According to PBEsol on r²SCAN geometries, Sb migration by the vacancy mechanism in TaN (P-6m2) (on N's site, paired with a vacancy of N) (remark: not checked against measurements; a structure wasn't relaxed in its final electronic state) has a binding energy of the solute–vacancy pair (positive values mean binding) of 0.46 eV.